Calculated properties

Task: estimate the r²SCAN+U+rVV10 result for MnPO3F·2H2O [#2].
Answer: exfoliation energy 34.7 meV/Å², E_exf per atom 42 meV per atom, exfoliation energy of the unrelaxed monolayer 53.0 meV/Å² and monolayer ionization potential 5.42 eV